| compound | symmetry | system | functional | remark | interstitial S–vacancy binding energy without zero-point correction (positive = attractive) [eV] | energy released when the vacancy captures an interstitial S atom (positive if exothermic, with r²SCAN zero-point correction) [eV] |
|---|---|---|---|---|---|---|
| tantalum disilicide (TaSi2) | P6222 | one S atom captured by the Ta monovacancy, S next to 5 Si and 1 Ta | RPBE on rescaled r2SCAN geometries | not checked against measurements | 3.71 | 3.72 |
| zirconium disilicide (ZrSi2) | Cmcm | one S atom captured by the Si monovacancy, the lowest of the inequivalent Si sites, S next to 8 Si and 4 Zr | r2SCAN+rVV10 on rescaled r2SCAN geometries | not checked against measurements; includes the vacancy's move to another kind of site | 3.75 | 3.75 |